Simulation summary

formula; space group; case; method; remark; result
CdZnSe2; I-42d; Se on Zn's site; DD-RSH-CAM; further charges may be stable; "E(2+/1+) - E_VBM 0.47 eV; E_CBM - E(2+/1+) 1.98 eV; E(1+/0) - E_VBM 0.81 eV; E_CBM - E(1+/0) 1.64 eV; E(0/2-) - E_VBM 2.16 eV; E_CBM - E(0/2-) 0.30 eV"
CdGa4Sb4Se; #160; In_Cd; hybrid DFT (HSE06); -; "E(1+/0) - E_VBM 0.80 eV; E_CBM - E(1+/0) 0.00 eV"